Simulation summary

CaMnCl4 in P2/m, no. 10; rev-vdW-DF2; formation energy -1.86 eV per atom
Ta3N5 in Cmcm, no. 63, applied [001]–[010] shear of +4.5%; PBE0 (remark: doubtful: the step to a band edge, which was taken from another method's bands, may not hold here); calculated bandgap energy 2.89 eV
monoclinic Cu2SiS3; PET-OMat-S+D3(BJ) (machine-learned potential); volume per atom 17.1 Å³/atom
Ti3Co3IrAl in C2221, no. 20; PET-OMat-S (machine-learned potential); volume per atom 13.5 Å³/atom
SnMoSSe3 in Pm; MS-PBEl (remark: doubtful: it includes the strain energy of another functional's geometry); formation energy -0.26 eV per atom
Sc6TiV3Ag2 in I4mm; r²SCAN (remark: not the ground state; doubtful); magnetization M 0.64 μB per atom
CrRuPd6 in P4/mmm; r²SCAN (remark: doubtful); magnetization M 0.90 μB per atom
MoIrSi in P-62m, no. 189; OFR2; electronic DOS in a window of about ±0.2 eV centered on the Fermi energy 0.887 states/eV per atom
NaRhF6 in R-3, +1% biaxial strain in the (0001) plane; GGA-PBEsol; electronic DOS in a window of about ±0.2 eV centered on the Fermi energy 0.904 states/eV per atom; spin polarization P close to the Fermi level -100 %; largest atomic spin magnetic moment 1.191 Bohr magnetons; average of the two in-plane principal stresses (tension taken as positive) 0.079 GPa
Sc2Ni9Ga in P4/mmm, no. 123; MACE-MPA-0 (machine-learned potential); polycrystalline shear modulus in the Voigt-Reuss-Hill approximation 71.61 GPa; Hill Young's modulus EH 186.4 GPa; single-crystal elastic constant C11 225.4 GPa; single-crystal elastic constant C12 113.9 GPa; single-crystal elastic constant C13 128.4 GPa; single-crystal elastic constant C33 217.5 GPa
Cd7In3O2 in Cmmm, no. 65; mBEEF (remark: doubtful: it includes the strain energy of another functional's geometry); formation energy -0.21 eV per atom
α-Sr2VO4 in I4/mmm, +0.75% biaxial strain in the (001) plane; CHGNet 0.3.0 (machine-learned potential); strain energy 0.471 meV/atom; average of the two in-plane principal stresses (tension taken as positive) 0.542 GPa